an isolated pair of neutral Hf and Ta atoms, lowest electronic state found, positive if the Ta end is positive
functional: scalar-relativistic r2SCAN
permanent dipole moment (PDM) at R = 0.9 Å: 0.05 D
permanent dipole moment (PDM) at R = 1 Å: 0.09 D
permanent dipole moment (PDM) at R = 1.1 Å: 0.09 D
permanent dipole moment (PDM) at R = 1.2 Å: 0.03 D
permanent dipole moment (PDM) at R = 1.3 Å: -0.03 D
permanent dipole moment (PDM) at R = 1.4 Å: -0.19 D

TiO$_{2}$ (rutile, P4₂/mnm, clean (110) surface), etch step F2(g) → F (on 1 O) + F (on 1 Ti) (F2 breaking its F-F bond), 1.15 nm² slab cell
functional: transition-state theory on RPBE//r2SCAN+rVV10
remark: not checked against measurements; a barrierless path may exist; sensitive to the slab's thickness
base-10 logarithm of the forward rate per unoccupied site in s⁻¹, from the gas at 1 Torr, 25 °C: -1.7
base-10 logarithm of the forward rate per unoccupied site in s⁻¹, from the gas at 1 Torr, 250 °C: 0.3
base-10 logarithm of the forward rate per unoccupied site in s⁻¹, from the gas at 1 Torr, 600 °C: 1.6

B-doped wurtzite AlN with B on 6.25% of cation sites, no applied stress, one SQS realization with cell contents Al$_{45}$B$_{3}$N$_{48}$, uniformly poled (one domain)
functional: r²SCAN
remark: not checked against measurements
e33: 1.38 C m⁻²
e31: -0.53 C m⁻²
e15: -0.24 C m⁻²
effective thin-film piezoelectric coefficient e$_{31}$,f: -0.91 C m⁻²

Ru(0001)-(2×2) with 0.25 ML of O in hcp sites, Cl atom (in Cl2Si; bonded to Si, and to Ru of the surface) of reacted SiHCl3 (split into Cl2Si (on O and Ru), H (on Ru) and Cl (on Ru)), surface concentration Γ = 0.99 nm⁻²
functional: r2SCAN on r2SCAN+rVV10 geometries
remark: other products may be lower
ground-state QTAIM charge of Cl: -0.64 e
final-state partial charge on Cl from Bader analysis, including the charge of the core hole: -0.06 e
adsorbate Bader electron gain in the core-hole state (overstates charge transfer): 0.63

C1 Si1 (No. 216), Si-site Hf at the (111) ESF, q = 0
functional: r²SCAN
remark: not checked against measurements
ΔE$_{seg}$ (site adjacent to the fault plane, nearest position, negative = segregation favored): -0.194 eV
change in fault energy per 1% of sites, estimated for a dilute random solid solution: -4.4 mJ/m²

CCC(ads) → C2(ads) + C(ads) on Si-terminated CoSi$_{2}$(111)
functional: rev-vdW-DF2
remark: the surface itself rearranges
r‡(C–C), breaking bond: 2.18 Å
magnitude of the imaginary frequency at the transition state in the rigid-slab approximation: 417 cm-1
net adsorbate charge at the transition state from Bader analysis: -3.46 e
ZPVE correction to the forward barrier height: -0.06 eV

fluorinated α-Al$_{2}$O$_{3}$(0001), θ(F) = 10.2 nm⁻², ligand transfer F* + SiHCl(CH3)2 → Cl* + SiHF(CH3)2, which hands Cl to a top Al atom (originally bonded to 2 O and 2 F), 1.37 nm² slab cell
functional: RPBE//r2SCAN+rVV10
remark: not checked against measurements; the starting site has a lower form
adsorption energy before reaction (negative if bound): 0.14 eV
overall reaction energy, separated reactants to separated products: -0.08 eV
energy of reaction from the isolated reactants to the adsorbed products, without desorption: 0.20 eV
desorption energy of the gaseous reaction product: -0.28 eV

HfO$_{2}$-covered GaN(0001), model's 2 Hf atoms bonded to four O and two N in the amorphous HfO2 in a stack
functional: PBEsol on HSE06 geometries
remark: atoms' shifts narrowly missed their lab check; one small model of the interface; the frozen core made Hf's shifts 21% too large in test molecules
mean initial-state Hf 4f BE shift vs. the mean line inside the a-HfO$_{2}$: 0.30 eV
minimum Hf 4f binding-energy shift in the initial-state approximation, referenced to the mean line inside the amorphous HfO$_{2}$ layer: 0.26 eV
maximum initial-state Hf 4f XPS chemical shift, measured from the mean peak position inside the amorphous HfO$_{2}$: 0.34 eV

an O vacancy with added H and F near the interface of amorphous Al2O3 on amorphous InGaZnO4, 0.2 Å into the amorphous InGaZnO4 from interface 1
functional: HSE06
remark: one site in one model; a lower structure may be missing; not checked against measurements
binding energy (positive if bound) relative to a free H atom and a free F atom (charge +2 before and after): 7.88 eV
binding energy (positive if bound) relative to a free H atom and a free F atom (Fermi level at the VBM of amorphous InGaZnO4): 7.88 eV
binding energy (positive if bound) relative to a free H atom and a free F atom (Fermi level at mid-gap of amorphous InGaZnO4): 7.88 eV
binding energy (positive if bound) relative to a free H atom and a free F atom (Fermi level at the CBM of amorphous InGaZnO4): 7.88 eV

Si(001)-(2×1):H surface (termination intact outside the sites involved), band of the Ge-H stretch of GeH2 bonded to two Si (the higher in wavenumber of 2 such; one mode per cell) at the reacting site before the step Cl* + H* → HCl(g) (with one atom from each of two neighbouring top atoms that aren't dimerised (SiH-Cl and GeH-H); each site atom also has an outer H), 2.4 nm² per periodic cell
functional: r2SCAN+rVV10
remark: not checked against measurements; this method's intensities are noisy on Si and Ge, and weak ones by twofold or more
infrared band strength per cell for out-of-plane polarisation: 5.9 km/mol

silanol-terminated SiO$_{2}$ (α-cristobalite, (101) face) with 4.9 single ≡Si–OH sites per nm², C atom (in a molecule with no bond to the surface; bonded to 3 H and Si; one of 3 alike) of intact adsorbed SiMe3(NMe2), surface concentration Γ = 0.61 nm⁻²
functional: HSE06 ΔSCF on r2SCAN+rVV10 geometries
remark: its lab check passed, but had no case like this
BE(C 1s) relative to E$_{vac}$ of the surface prior to adsorption (single-line experimental calibration): 289.69 eV

fifth transition state in the aqueous cleavage of the Si-N bond of Si(NHSiH3)2(OH)-NHSiH3 (a cluster model of silicon nitride) by HF with H3PO4, 3 further explicit waters, etchant at 1 mol/L, its parts already together, associative path; at this point: Si-N breaks
functional: B3LYP-D4/C-PCM
Si–N(leaving group) distance: 2.574 Å
magnitude of the imaginary frequency ν‡: 103 cm-1

non-crystalline Ga$_{2}$O$_{3}$, O atom (neighbours Ga at 1.87 Å (which has 5 O), Ga at 1.89 Å (5 O), Ga at 1.93 Å (3 O); 2.9 Å from the defect) at an O vacancy (charge +1; the missing O was bonded to 3 Ga; nearest metals Ga at 1.6 Å, Ga at 2.8 Å, Ga at 2.9 Å, Ga at 3.2 Å and Ga at 3.3 Å)
functional: r²SCAN
remark: not checked against measurements; a learned potential made the glass; this form is never the stable one in HSE06
¹⁷O isotropic hyperfine coupling constant: -38.7 MHz
principal ¹⁷O hyperfine coupling constant of smallest magnitude: -27.9 MHz
¹⁷O hyperfine coupling A$_{yy}$ (intermediate-magnitude principal value): -28.2 MHz
largest-magnitude principal value of the ¹⁷O hyperfine tensor: -60.1 MHz

gas-phase DEA reaction PtO$_{3}$ + e⁻ → PtO$_{2}$⁻ + O
functional: CCSD(T)//ωB97X-D3(BJ)
remark: not checked against measurements; some of this molecule's thresholds have a large triples correction
0 K thermochemical limit for the reaction: -0.52 eV

pseudomorphic Ir on single-layer MoS$_{2}$
functional: PBEsol
remark: the same calculation in r2SCAN+rVV10 missed its lab check on wetting
layer 1 addition energy per atom, relative to the equilibrium bulk metal (negative: wets): 2.90 eV
incremental formation energy per atom of layer 2 vs. unstrained bulk metal: 0.76 eV
incremental formation energy per atom of layer 3 vs. unstrained bulk metal: 0.71 eV
Δγ = (E$_{ML}$/sub − E$_{sub}$ − N E$_{bulk}$)/A: 5.44 J/m²
energy released per atom on forming the first monolayer from free gas-phase atoms (positive if exothermic): 5.48 eV

the gas-phase oxidative addition NbCp(CO)3 + SiH4 → NbH(SiH3)Cp(CO)3
functional: ωB97X-D3(BJ)
distance in the product between the formerly bonded Si and H atoms: 2.49 Å
BO_Mayer(Si–H) of the broken bond in the product: 0.04
r(Nb–Si) for the bond formed in the product: 2.61 Å
Mayer bond order of the new Nb-Si bond in the product: 0.85
r(Nb–H) for the bond formed in the product: 1.79 Å
Mayer bond order of the new Nb-H bond in the product: 0.74